Computed values

- ordered Sn0.5Si0.5C (space group P-4m2, no. 115): LDA (remark: doubtful: it includes the strain energy of another functional's geometry) energy of mixing from SiC and SnC in the F-43m structure 97.63 meV/atom